Computed values

H-passivated Si(111) (one H per top Si) after 5.2 per nm² of H-to-Br exchange, one impact of a neutral 25 eV Ar atom, incident at 0° to the surface normal, trajectory 0.73 Å from Br (height 2.2 Å above the top) and 0.72 Å from a top-level Si, 0 K slab by r²SCAN molecular dynamics (remark: not checked against measurements; one trajectory, not a mean) => Ar kinetic energy after reflection 6.35 eV, retained energy fraction of reflected Ar 25.4 %, final polar angle of the scattered Ar atom relative to the surface normal 31 degrees, scattering angle θ of reflected argon (from the direction of incidence) 149 degrees
clean Si0.5Ge0.5(100) p(2x2) slab with tilted dimers, one impact of a neutral 50 eV Ar atom, incident at 30° from the normal, on a line that passes 1.60 Å from Ge 1.5 Å below the top and 0.75 Å from Ge 2.9 Å below the top, slab at 0 K by r²SCAN molecular dynamics (remark: not checked against measurements; one trajectory, not a mean) => Ar kinetic energy after reflection 15.59 eV, retained energy fraction of reflected Ar 31.2 %, final polar angle of the scattered Ar atom relative to the surface normal 42 degrees, scattering angle θ of reflected argon (from the direction of incidence) 111 degrees
hydroxylated monoclinic HfO2(-111), with 2.3 terminal OH, 2.3 bridging OH and 2.3 H2O per nm², one impact of a neutral 50 eV Ar atom, incident at 0° to the surface normal, trajectory 1.16 Å from H (height 0.2 Å above the top) and 1.18 Å from O (depth 0.3 Å below the top), 0 K slab by r²SCAN molecular dynamics (remark: not checked against measurements; the total energy wasn't well conserved; one trajectory, not a mean) => Ar kinetic energy after reflection 8.64 eV, retained energy fraction of reflected Ar 17.3 %
GaN(0001) at an Cl coverage of 3/4 relative to the outermost Ga atoms, one impact of a neutral 50 eV Ar atom, incident at 0° to the surface normal, trajectory 1.42 Å from Cl (height 1.8 Å above the top) and 0.16 Å from Ga (depth 0.1 Å below the top), 0 K slab by RPBE molecular dynamics (remark: not checked against measurements; one trajectory, not a mean) => Ar kinetic energy after reflection 7.51 eV, retained energy fraction of reflected Ar 15.0 %
unsupported monolayer h-BN, one impact of a neutral 35 eV Ar atom, incident along the normal, aimed at a point 0.1 Å from the highest B atom, on a line that passes 0.10 Å from B at the top and 1.38 Å from N at the top, slab at 0 K by r²SCAN molecular dynamics (remark: not checked against measurements; one trajectory, not a mean) => Ar kinetic energy after reflection 1.10 eV, retained energy fraction of reflected Ar 3.1 %, final polar angle of the scattered Ar atom relative to the surface normal 2 degrees, scattering angle θ of reflected argon (from the direction of incidence) 178 degrees
α-quartz SiO2(0001) with 9.7 geminal silanols per nm² plus 5.6 HCl per nm², one impact of a neutral 25 eV Ar atom, incident along the normal, on a line that passes 1.41 Å from Cl 2.6 Å above the top and 1.92 Å from H 2.7 Å above the top, slab at 0 K by r²SCAN molecular dynamics (remark: not checked against measurements; the total energy wasn't well conserved; one trajectory, not a mean) => Ar kinetic energy after reflection 1.26 eV, retained energy fraction of reflected Ar 5.0 %, kinetic energy of the HCl (loose before the impact) ejected from the front 0.43 eV, rotational and vibrational kinetic energy of the HCl (loose before the impact) ejected from the front (as it comes clear) 0.12 eV